DFT results

Task: estimate the r²SCAN+rVV10 result for wurtzite AlN with Sc on 12.5% of the cation sites (stress-free, one quasi-random Al42Sc6N48 cell).
Answer: average Z*_Born(Al) for directions perpendicular to c 2.57 e, mean transverse (Born) effective charge Z*T of Al for displacement and polarization along c 2.72 e, average Z*_Born(Sc) for directions perpendicular to c 2.95 e, mean transverse (Born) effective charge Z*T of Sc for displacement and polarization along c 3.17 e, average Z*_Born(N) for directions perpendicular to c -2.61 e and mean transverse (Born) effective charge Z*T of N for displacement and polarization along c -2.78 e

Task: estimate the r²SCAN+rVV10 result for wurtzite AlN with Ga on 8.33% of the cation sites and Lu on 8.33% of the cation sites (stress-free, one quasi-random Al40Ga4Lu4N48 cell).
Answer: average Z*_Born(Al) for directions perpendicular to c 2.57 e, mean transverse (Born) effective charge Z*T of Al for displacement and polarization along c 2.70 e, average Z*_Born(Ga) for directions perpendicular to c 2.58 e, mean transverse (Born) effective charge Z*T of Ga for displacement and polarization along c 2.74 e, average Z*_Born(Lu) for directions perpendicular to c 2.81 e and mean transverse (Born) effective charge Z*T of Lu for displacement and polarization along c 3.04 e